Simulation summary

## tetragonal Hf2InMo in #123
DFT-r2SCAN results
net magnetization: 0.0 Bohr magnetons per atom